MnPt in P4/mmm by r2SCAN → bulk modulus 182 GPa
AgMgZnF6 in C2/c by r2SCAN → bulk modulus 74 GPa